Calculated properties

[HSE06] wurtzite AlN (P63mc), vacancy of N, charge -2, spin 1/2, about Cs symmetry, nucleus: N with 4 Al at 1.86 to 1.95 Å, 3.51 Å from the atom with the most spin, mean of 2 alike: isotropic ¹⁴N hyperfine coupling a = 27.0 MHz, axial ¹⁴N hyperfine coupling b (A∥ = a + 2b) = 2.34 MHz, quadrupole coupling eQVzz/h of ¹⁴N = -0.22 MHz, field-gradient asymmetry η = 0.83, net spin on the atom (in its Voronoi cell) = 0.057 electrons, net s spin on the atom (in its PAW sphere) = 0.009 electrons
[DD-PBE0 on HSE06 geometries] gallium(III) nitride (GaN), point defect Cu_Ga, charge -1, spin 1/2, about Cs symmetry, nucleus: N with 3 Ga at 1.90 to 1.91 Å and 1 Cu at 2.05 Å, 2.05 Å from the atom with the most spin: isotropic ¹⁴N hyperfine coupling a = 2.59 MHz, axial ¹⁴N hyperfine coupling b (A∥ = a + 2b) = 1.83 MHz, quadrupole coupling eQVzz/h of ¹⁴N = -1.14 MHz, net spin on the atom (in its Voronoi cell) = 0.030 electrons
[r²SCAN on HSE06 geometries] β-trisilicon tetranitride, Va_N–B_Si complex, charge +1, spin 1/2, on the N site with 3 Si at a mean 1.73 Å, about Cs symmetry, nucleus: N with 3 Si at 1.70 to 1.75 Å, 1.7 Å from the atom with the most spin, mean of 2 alike (remark: this charge is never the stable one; in a test radical the isotropic part was over 25% off the all-electron value): isotropic ¹⁴N hyperfine coupling a = 8.46 MHz, axial ¹⁴N hyperfine coupling b (A∥ = a + 2b) = 2.05 MHz
[DD-PBE0 on HSE06 geometries] c-boron nitride, point defect Va_N, charge 0, spin 1/2, about D2d symmetry, nucleus: N with 4 B at 1.56 to 1.60 Å, 1.6 Å from the atom with the most spin, mean of 4 alike: isotropic ¹⁴N hyperfine coupling a = -1.56 MHz, axial ¹⁴N hyperfine coupling b (A∥ = a + 2b) = 0.30 MHz, quadrupole coupling eQVzz/h of ¹⁴N = 0.50 MHz, net spin on the atom (in its Voronoi cell) = -0.001 electrons
[DD-PBE0 on HSE06 geometries] sinoite (disilicon dinitride oxide), point defect N_O, charge +1, spin 1, about Cs symmetry, nucleus: N with 3 Si at 1.69 to 1.74 Å, 2.73 Å from the atom with the most spin, mean of 2 alike (remark: HSE06, which gave the structure, may spread the hole too far): isotropic ¹⁴N hyperfine coupling a = 3.77 MHz, axial ¹⁴N hyperfine coupling b (A∥ = a + 2b) = 2.27 MHz, quadrupole coupling eQVzz/h of ¹⁴N = -1.81 MHz, net spin on the atom (in its Voronoi cell) = 0.075 electrons
[DD-PBE0 on HSE06 geometries] 4H-carborundum, O_i–N_C complex, 4H polytype, charge 0, spin 1/2, on the quasi-cubic site of C, about Cs symmetry, nucleus: N with 4 Si at 1.81 to 1.95 Å, part of the defect, 1.95 Å from the atom with the most spin (remark: this charge is never the stable one): isotropic ¹⁴N hyperfine coupling a = 52.4 MHz, axial ¹⁴N hyperfine coupling b (A∥ = a + 2b) = 1.53 MHz, quadrupole coupling eQVzz/h of ¹⁴N = -1.58 MHz, net spin on the atom (in its Voronoi cell) = 0.058 electrons